Crystal  Space group  System  Theory  Remark  Result
Mg₂RhNiSb₂  Ibam, orthorhombic  -  r2SCAN  -  volume 18.9 Å³/atom
La2Cu2Al5Ga  Amm2  -  r2SCAN+D3(BJ)-ATM+SOC  -  energy of formation -0.55 eV/atom
Zn₂PAt  I-42d, tetragonal  (1 1 0)-oriented surface, thickness t = 4.2 Å  PBEsol  -  electron affinity 3.33 eV
4H(a)-TaSe₂  -  tin dopant on a selenium site (Sn_Se) (site 1 of 4), substituted fraction x = 1/32  r2SCAN+D3(BJ)  -  mean distance from the doped site to its 3 nearest neighbours 2.736 Å
InGa₅Se₅S  Cm, monoclinic  -  r2SCAN+D3(BJ)-ATM  -  energy of formation -0.69 eV/atom
CaZnO₂  Pnma, orthorhombic  -  r2SCAN  -  energy of formation -2.42 eV/atom
Al₆P₅Sb  C2, monoclinic  -  HSE06  -  calculated widest gap near the Fermi level 1.762 eV; calculated gap between filled and empty levels 1.762 eV
V3Cu  Cmmm  (100) surface, 9.2 Å film  optPBE-vdW  doubtful: it includes the strain energy of another functional's geometry  surface energy 2.45 J/m2